First-principles data

Au<sub>2</sub>CdSiS<sub>3</sub>Te (No. 8) by DFT-r2SCAN => calculated band gap 0.55 eV
Zr2Co2NiIr (C2/m) by DFT-r2SCAN => calculated band gap 0.00 eV
In<sub>2</sub>AlGaN<sub>3</sub>P (No. 8) by DFT-r2SCAN => calculated band gap 0.00 eV
NbIrCo2 (P4/mmm), +1.6% biaxial strain in the (110) plane, other dimensions held by DFT-HSE06 => calculated band gap 0.00 eV